Calculated properties

Calculations on BiTe [R3̄m] (+2.25% equibiaxial strain in (0001)) with DFT-PBEsol (remark: doubtful) yield an energy relative to the unstrained cell of 5.703 meV/atom.
With r2SCAN+D3(BJ)-ATM, we obtain for Zn4S3Se [P3m1] a lowest optical phonon at the zone centre (negative if imaginary) of 49.66 cm⁻¹.
With TPSS, we obtain for YScInN₃ [P3m1] (remark: doubtful) a hole mass (harmonic mean over directions) of 0.426 m_e.
With DFT (r2SCAN), we obtain for Sn₃N₄ [P31c] (remark: doubtful: it includes the strain energy of another functional's geometry) a formation energy of 0.21 eV/atom.
Calculations on Al₆PAs₅ [Pm] (-4.5% (001) biaxial strain, out-of-plane dimension fixed) with DFT-PBEsol yield a hole mass (harmonic mean over directions) of 0.278 m_e, an energy relative to the unstrained cell of 58.15 meV/atom and a mean in-plane stress, positive in tension of -10.00 GPa.
Calculations on MgHgS₂ [P4̄m2] with DFT-PBE yield a density of 4.825 g/cm³, a mean distance to the nearest neighbour of 2.501 Å, a lattice constant a of 4.156 Å, a lattice constant c of 5.760 Å and a mean distance from the Mg site to its 4 nearest neighbours of 2.472 Å.
With DFT-PBE, we obtain for Mg₂Pb [Fm3̄m] (pressurized to 4 GPa) a density of states within about 0.2 eV of the Fermi level of 0.080 states/eV per atom.
With GFN1-xTB (tight binding), we obtain for GaP (-1% equibiaxial strain in (001)) a lowest optical phonon at the zone centre (negative if imaginary) of 305.5 cm⁻¹.